{"compound": "neodymium orthoborate (011) deposited on monoclinic gallium oxide (100)", "method": "r2SCAN+rVV10", "work of separation W_sep [J m-2]": 0.931, "minimum distance across the interface d_min [Å]": 1.96, "interface dipole barrier [eV]": -1.59}
{"compound": "Ba2OTe(001) deposited on rhombohedral indium monoselenide (0001)", "method": "r2SCAN+rVV10", "work of separation W_sep [J m-2]": 0.308, "minimum distance across the interface d_min [Å]": 3.64, "interface dipole barrier [eV]": -0.475}
{"compound": "vertical SrFI/hafnium triselenide heterostructure of monolayers", "method": "r2SCAN+rVV10", "interface binding energy [meV Å⁻²]": 11.7, "interlayer separation [Å]": 3.72, "interfacial dipole step ΔV [eV]": -0.0237}
{"compound": "hexagonal silicon nitride (10-10) on a magnesium fluoride (100) substrate, fit 2", "method": "r2SCAN+rVV10 with HSE06 band edges", "valence-band edge of Si3N4 above that of MgF2 [eV]": 5.38, "conduction-band edge of Si3N4 above that of MgF2 [eV]": 1.54}
{"compound": "Fm-3m NaCl(110) on F-43m BAs(110)", "method": "r2SCAN+rVV10", "work of separation W_sep [J m-2]": 0.298, "minimum distance across the interface d_min [Å]": 1.92, "interface dipole barrier [eV]": -1.34}
{"compound": "zirconium silicate (100) on a cadmium fluoride (111) substrate", "method": "r2SCAN+rVV10 with HSE06 band edges", "valence-band edge of ZrSiO4 above that of CdF2 [eV]": 1.19, "conduction-band edge of ZrSiO4 above that of CdF2 [eV]": 2.45}
{"compound": "Rb2PtS2(001) on a rhombohedral alumina(11-23) substrate", "method": "r2SCAN+rVV10 with HSE06 band edges", "valence-band edge of Rb2PtS2 above that of Al2O3 [eV]": 1.98, "conduction-band edge of Rb2PtS2 above that of Al2O3 [eV]": -3.81}
{"compound": "W3Ir on amorphous Al2O3", "method": "r2SCAN meta-GGA", "remark": "a learned potential made the glass; this method failed a lab check: effective work function on HfO₂", "EWF [eV]": 4.21}
{"compound": "Fddd TiGe2(001) on C2/c Nb2O5(100)", "method": "r2SCAN+rVV10", "remark": "this method failed a lab check: work of separation", "work of separation W_sep [J m-2]": 1.32}
{"compound": "Al0.25In0.75As/InSb0.125As0.875 heterostructure on In0.875Al0.125As(001)", "method": "HSE06 + SOC", "conduction-band edge of InSb0.125As0.875 above that of Al0.25In0.75As [eV]": -0.319, "valence-band edge of Al0.25In0.75As above that of InSb0.125As0.875 [eV]": -0.309, "computed Eg(In0.75Al0.25As) [eV]": 0.766, "computed Eg(InAs0.875Sb0.125) [eV]": 0.138}
{"compound": "Lu3Mo on amorphous ZrO2", "method": "r2SCAN meta-GGA", "remark": "a learned potential made the glass; this method failed a lab check: effective work function on HfO₂", "EWF [eV]": 3.60}
{"compound": "P63/mmc Li3P(0001) on C2/c YNbO4(010)", "method": "r2SCAN+rVV10 with HSE06 band edges", "valence-band edge of Li3P above that of YNbO4 [eV]": 4.39, "conduction-band edge of Li3P above that of YNbO4 [eV]": 0.487}
{"compound": "germanium nitride (10-10) on an InGaO3(0001) substrate", "method": "r2SCAN+rVV10 with HSE06 band edges", "valence-band edge of Ge3N4 above that of InGaO3 [eV]": 1.12, "conduction-band edge of Ge3N4 above that of InGaO3 [eV]": 1.64}
{"compound": "niobium digermanide (0001) deposited on Mg4Nb2O9(0001)", "method": "r2SCAN+rVV10", "remark": "this method failed a lab check: work of separation", "work of separation W_sep [J m-2]": 1.10}
{"compound": "cadmium tin arsenide (110) deposited on silicon carbide (110) (F-43m)", "method": "r2SCAN+rVV10", "work of separation W_sep [J m-2]": 1.58, "minimum distance across the interface d_min [Å]": 2.24, "interface dipole barrier [eV]": -0.375}
{"compound": "Ag2ZnSiS4(010) deposited on Cs2HgO2(101)", "method": "r2SCAN+rVV10", "work of separation W_sep [J m-2]": 0.189, "minimum distance across the interface d_min [Å]": 3.59, "interface dipole barrier [eV]": 0.493}
{"compound": "Ga2AsP(100) [zincblende (110)] deposited on monoclinic alumina(100)", "method": "r2SCAN+rVV10", "work of separation W_sep [J m-2]": 0.313, "minimum distance across the interface d_min [Å]": 2.08, "interface dipole barrier [eV]": 0.247}
{"compound": "Sb on In2AsP(001)", "method": "r2SCAN meta-GGA", "interfacial energy σ [J m-2]": 0.450}
{"compound": "Zn0.6875Mg0.3125O/zinc oxide heterostructure on GaN(0001)", "method": "HSE06 + SOC", "remark": "this method failed a lab check: barrier for holes", "valence-band edge of Zn0.6875Mg0.3125O above that of ZnO [eV]": -0.243}
{"compound": "amorphous SiO2/HfO2 with a mixed-oxide dipole layer (50% Ge, 50% La)", "method": "r2SCAN meta-GGA", "remark": "a learned potential made the glass", "threshold voltage shift ΔVth [V]": -0.325, "added thickness [Å]": 2.82, "relative energy per cation (crystalline oxide = 0) [eV]": -0.192}
{"compound": "gallium arsenide (100) deposited on sodium chloride (100)", "method": "r2SCAN+rVV10", "work of separation W_sep [J m-2]": 0.403, "minimum distance across the interface d_min [Å]": 2.98, "interface dipole barrier [eV]": 0.978}
{"compound": "1L antimonene in contact with titanium carbide (100)", "method": "r2SCAN+rVV10", "unrelaxed W_sep [J m-2]": 0.574, "interface distance d [Å]": 2.81, "WF of the contact [eV]": 4.63, "VL shift on addition of the two-dimensional layer [eV]": -0.329}
{"compound": "hafnium(0001) on Ba4Sb2O(001)", "method": "r2SCAN+rVV10 with HSE06 band edges", "remark": "this method failed a lab check: a barrier's change between two metals on one substrate", "n-type barrier height [eV]": -0.00562, "p-type barrier height [eV]": 0.962}
{"compound": "gallium phosphide (110) deposited on thallium chloride (110)", "method": "r2SCAN+rVV10", "work of separation W_sep [J m-2]": 0.657, "minimum distance across the interface d_min [Å]": 2.43, "interface dipole barrier [eV]": 1.17}